Computed values

monoclinic hafnium(IV) oxide [P21/c], (W_Hf–Sc_Hf) defect complex, charge -1, spin 1, about C1 symmetry, nucleus: Hf with 7 O at 2.04 to 2.24 Å, 3.41 Å from the atom with the most spin / PBEsol on HSE06 geometries (remark: hardly checked against measurements for such a metal; the isotropic part lacks core polarization) / isotropic hyperfine coupling constant of ¹⁷⁷Hf 6.86 MHz / axial part (A∥ − A_iso)/2 of the ¹⁷⁷Hf hyperfine tensor 0.18 MHz
oxygen vacancy in amorphous indium–gallium–zinc oxide (In:Ga:Zn atomic ratio 5:1:6), independent structural model 2 with 162 atoms / DD-PBE0 + transition-state theory with r2SCAN prefactors (remark: a learned potential made the glass; not checked against measurements; corrected for the glass's own relaxation) / log10 of the defect diffusion coefficient in cm²/s for charge state +2 at 100 °C -20.3 / log10 of the defect diffusion coefficient in cm²/s for charge state +2 at 200 °C -16.0 / log10 of the defect diffusion coefficient in cm²/s for charge state +2 at 300 °C -13.2
an extra He atom in amorphous W2N, mean over cells, no tunneling / r2SCAN + harmonic transition-state theory (remark: not checked against measurements; leaves out a cell with no converged saddle; for H in metallic glasses such barriers are mostly above the measured ones; a learned potential made the glass; may be off by several orders of magnitude) / log10 of the diffusion coefficient in m²/s at 25 °C -60.5 / log10 of the diffusion coefficient in m²/s at 100 °C -49.7 / log10 of the diffusion coefficient in m²/s at 400 °C -30.5
clean C54-TiSi2(001), surface Ti atom (bonded to 8 Si, and to F of the adsorbate; 0.1 Å above the adsorbate-free surface's top heavy atom) beside reacted SiMe3F (split into C3H9Si (on Si and Ti) and F (on Ti)), at a coverage of 0.64/nm² / r2SCAN+rVV10 (remark: the thin slab distorts; the surface is metastable, as it has a lower form; other products may be lower) / min. Ti-Si bond distance 2.66 Å / Ti-Si bond length (max) 2.95 Å / distance from surface Ti to the bonded F atom of the adsorbate 1.81 Å
(101)-oriented α-cristobalite SiO2 with 4.9 single surface silanol groups per square nanometer, etch step (*CH2)SiF3 + HCl(g) → *CH3 + SiClF3(g) (HCl breaking the last Si-C back bond), in-plane cell area of 1.63 nm² / HSE06-D3(BJ)//r2SCAN+rVV10 with a CCSD(T) cluster correction (remark: not checked against measurements) / adsorption energy E_ads before reaction (negative = exothermic) -0.45 eV / E(separated products) − E(separated reactants) -0.48 eV / reaction energy from separated reactants to adsorbed products -0.70 eV / desorption energy E_des of the volatile product 0.22 eV
gaseous Mo(NtBu)2Cl2, name: bis(tert-butylimido)dichloromolybdenum / binary-encounter-Bethe (BEB) theory on G0W0 levels//ωB97X-D3(BJ) (remark: not checked against measurements) / total electron ionization cross section at 10 eV 0.132 Å² / total electron ionization cross section at 12 eV 1.17 Å² / total electron ionization cross section at 15 eV 5.33 Å² / total electron ionization cross section at 20 eV 14.3 Å² / total electron ionization cross section at 30 eV 27.0 Å² / total electron ionization cross section at 50 eV 37.0 Å²
ZnF2(101) surface, reaction Zn(CH3)2* → Zn vacancy + Zn(CH3)2(g) at a top Zn atom (originally bonded to 5 F), cell area 1.32 nm² / rev-vdW-DF2//r2SCAN+rVV10 (remark: not checked against measurements; a state may be metastable) / desorption energy (E_des) of the etch product 0.90 eV
a free-standing (110) film of 6 cation layers cut from rutile (P42/mnm) TiO2, 2×1 cell, bare, doped with 1 Zr for Ti per 38 Å² cell, dopants in the second cation layer / one-shot HSE06 on r2SCAN+rVV10 orbitals and geometries (remark: not checked against measurements) / solution energy (taking up monoclinic ZrO2 and giving off rutile TiO2) 0.556 eV per Zr
an N vacancy near the interface of Si2N2O on Si(001), 1.4 Å into the amorphous Si2N2O from interface 1, at a site bonded to 3 Si / r²SCAN (remark: one site in one model; a metastable level in HSE06; includes a wider rearrangement of the stack; the same calculation in HSE06 missed its lab check) / energy of the 0/-1 charge transition level above the valence-band maximum of silicon 0.65 eV
amorphous In-Ga mixed oxide with a molar In-to-Ga ratio of 1:1, In atom (with a share of the trapped electrons; neighbours O at 2.10, 2.11 and 2.13 Å; nearest metal In at 2.76 Å; 1.49 Å from the defect) at an O vacancy with one H 3.4 Å away (charge -1; as H on metal; the missing O was bonded to 3 In and 1 Ga; the metals nearest to the vacant site are In at 1.5 Å, In at 2.0 Å, Ga at 2.2 Å, In at 3.3 Å and Ga at 3.6 Å) / LAK ΔSCF on r2SCAN geometries (remark: not checked against measurements; a learned potential made the glass; metals trap two of the electrons, and in HSE06 such forms are almost never as stable as charge +1; without the cell's charged background, about 0.2 eV higher per unit of positive charge) / core-electron binding energy shift ΔCEBE of In 3d from the In mean in the defect-free film -0.28 eV
4H-carborundum, (H_i–V_Si) defect complex, Si(h) site, total magnetization 1 μ_B (q = 0) and 2 μ_B (q = -1) / HSE (remark: may be a broken-symmetry spin state; the spin is unsure; such barriers missed their lab check, and real ones can be far lower) / classical barrier for electron capture at charge state 0 (configuration-coordinate diagram) 1.93 eV / Marcus-theory energy barrier to electron capture, initial charge 0 1.85 eV / classical hole capture barrier at charge -1 from the configuration coordinate diagram 1.39 eV / Marcus hole-capture barrier, q = -1 1.29 eV
Pca2_1 Hf0.5Zr0.5O2 (010) slab in vacuum (4 cation layers), P_s along c, interleaved Hf and Zr atomic layers, nothing adsorbed / one-shot HSE06 on r2SCAN+rVV10 orbitals and geometries (remark: not checked against measurements; it may have no barrier to the lower form; only metastable) / surface formation energy (mean of both faces) 1.81 J m⁻² / excess energy over the monoclinic bulk crystal (space group P21/c) 818.1 meV per cation